DFT results

| formula | system | method | remark | molecular adsorption energy (negative if bound) [eV] |
|---|---|---|---|---|
| amorphous Si<sub>3</sub>N<sub>4</sub> with 4.3×10¹⁴ cm⁻² NH<sub>2</sub> and 4.3×10¹⁴ cm⁻² NH | Mo(CO)6 adsorbed on a full inhibitor layer of hexafluoroacetylacetone (enol) (bound by Hhfac + NH2* → C5HO2F6* + NH3; 1.7 per nm²), slab cell with a surface area of 1.16 nm² | optB88-vdW//r2SCAN+rVV10 | not checked against measurements; one patch of a glass that a learned potential made; the slab has a lower form | -0.65 |
| model SiOCH: methylated a-SiO<sub>2</sub>, 2.8 Si-CH<sub>3</sub> nm⁻², 1.4 OH nm⁻² | bis(ethylcyclopentadienyl)ruthenium adsorbed on a full inhibitor layer of (dimethylamino)dimethyl(3,3,3-trifluoropropyl)silane (bound by SiMe2(C2H4CF3)(NMe2) + H* → SiC5H10F3* + C2H7N; 0.7 per nm²), slab cell with a surface area of 1.45 nm² | ωB97M-V//r2SCAN+rVV10 | not checked against measurements; one patch of a glass that a learned potential made; the slab may have a lower form | -0.82 |